orthorhombic BiSbO$_2$Se (Cmmm) by r²SCAN => volume 17.9 Å³ per atom
AgSi2As3 (Cc) by r²SCAN => computed smallest direct gap 0.244 eV
monoclinic Rb$_2$LaBiSe$_4$ (P2/m), at 1 GPa by GGA-PBEsol => transverse speed of sound in a polycrystal 1.931 km/s, elastic Debye temperature 203.1 K
rhombohedral SnSbAs$_2$ (R3m) by r²SCAN+rVV10 => lowest optical phonon at the zone centre (negative if imaginary) 32.19 cm⁻¹
MgZrPdCd (F-43m) by GGA-PBEsol => density 7.536 g/cm³, mean distance to the nearest neighbour 2.882 Å, lattice constant a 6.655 Å, mean distance from the Cd site to its 8 nearest neighbours 2.882 Å
hexagonal Ta$_4$AuC$_2$As (P$\bar{6}$m2) by r²SCAN => lattice constant a 3.260 Å, lattice constant c 12.63 Å, density 14.56 g/cm³, mean distance to the nearest neighbour 2.337 Å
tetragonal BaLi$_2$O$_2$ (I4$_1$/amd) by WC => lowest optical phonon at the zone centre (negative if imaginary) -60.39 cm⁻¹
trigonal CdSnS (P3m1) by HSE12s => density of states within about 0.2 eV of the Fermi level 0.285 states/eV per atom, mean Fermi velocity 7.930 10⁵ m/s
LaCuAg3Si2 (Amm2), -3% biaxial strain in the (001) plane by r²SCAN => lattice constant a 4.075 Å, lattice constant b 4.186 Å, lattice constant c 14.60 Å, density 7.763 g/cm³, mean distance to the nearest neighbour 2.577 Å, shortest distance from Ag to its first shell of neighbours 2.518 Å
YMn3Ga9 (C2/m), uniaxially strained by +1.5% along [001] by r²SCAN => net magnetic moment 0.67 μB per atom
tetragonal Ti$_3$Co$_4$Al (P4/mmm) by DFT-LDA (remark: doubtful: it includes the strain energy of another functional's geometry) => formation energy -0.51 eV per atom
Ba2Al3GaSe8 (Pm) by HSE => computed smallest direct gap 3.762 eV
tetragonal Nb$_4$CrOsB$_4$ (P4/m) by r²SCAN+rVV10 => computed band gap 0.00 eV
monoclinic MnAg$_8$Cu$_2$ (C2/m) by r²SCAN => density of states within about 0.4 eV of the Fermi level 0.292 states/eV per atom, spin polarisation near the Fermi level -9.30 %, largest spin moment on one atom 4.413 μB
tetragonal WAl$_8$ (I4/mmm), ε$_{biax}$ = -1% in the (001) plane by HSE => computed band gap 0.00 eV
cubic BaSrCrSnO$_6$ (F$\bar{4}$3m) by HSE03 => computed band gap 0.00 eV
tetragonal CuSnBi (I4mm) by rVV10 => formation energy 0.16 eV per atom
SbTeSe3 (P21/m), at 6 GPa by GGA-PBEsol => volume 23.8 Å³ per atom
monoclinic Pb$_5$Se$_6$ (C2/m) by GGA-PBEsol => volume 29.0 Å³ per atom
tetragonal MgCd$_3$Te$_4$ (I$\bar{4}$2m) by HSE => mean electron effective mass 0.13 electron masses
tetragonal UNCl (P4/nmm) by HSE (remark: doubtful: it includes the strain energy of another functional's geometry) => formation energy -2.07 eV per atom
O (I4/mmm), at 4 GPa by rev-vdW-DF2 => density of states within about 0.2 eV of the Fermi level 0.377 states/eV per atom, mean Fermi velocity 5.705 10⁵ m/s
rhombohedral Ca$_2$BO$_3$F (R$\bar{3}$c) by B3LYP => elastic constant C33 73.97 GPa, elastic constant C44 2.95 GPa, Poisson's ratio (Hill average) 0.417
BaSr2CaS4 (Cmmm) by r²SCAN => volume 27.8 Å³ per atom